compound; case; theory; remark; total electron-impact ionization cross section at 12 eV [Å²]; total electron-impact ionization cross section at 15 eV [Å²]; total electron-impact ionization cross section at 20 eV [Å²]; total electron-impact ionization cross section at 30 eV [Å²]; total electron-impact ionization cross section at 50 eV [Å²]; total electron-impact ionization cross section at 70 eV [Å²]
gaseous GaOCl; name: chlorooxogallium; binary-encounter-Bethe (BEB) theory on Hartree-Fock orbitals with an ωB97M-V threshold; not checked against measurements; 0.302; 1.02; 2.70; 4.93; 6.85; 7.37